| crystal | space group | method | result |
|---|---|---|---|
| PbYb2AlF9 | P-1, triclinic | r²SCAN | states at Fermi level with spin-orbit coupling 1.02 per eV per atom |
| Hf2Ni3PdAl2 | P3m1, trigonal | r²SCAN | states at Fermi level with spin-orbit coupling 0.61 per eV per atom |
| Mg3Pd2AuGa3 | P-62m, hexagonal | r²SCAN | states at Fermi level with spin-orbit coupling 0.29 per eV per atom |
| Co4Ir3 | I4/mmm, tetragonal | r²SCAN | states at Fermi level with spin-orbit coupling 0.97 per eV per atom; cohesive energy with spin-orbit coupling 5.33 eV/atom |
| Y2GeSb | Cmcm, orthorhombic | r2SCAN+rVV10 | states at Fermi level with spin-orbit coupling 0.33 per eV per atom |
| TlBa5I4 | I4/m, tetragonal | r2SCAN+rVV10 | states at Fermi level with spin-orbit coupling 0.35 per eV per atom |
| ordered Ta3Ga0.5Al0.5 | R-3, rhombohedral | r²SCAN | states at Fermi level with spin-orbit coupling 1.03 per eV per atom |
| Ca2RhPt3Ge4 | P-4m2, tetragonal | r²SCAN | states at Fermi level with spin-orbit coupling 0.35 per eV per atom |